Calculated properties

Calculations on Pb2HfZrO6 (space group P4mm) (-1.6% biaxial strain in the (110) plane) with HSE06@PBE yield a calculated band gap of 3.2 eV.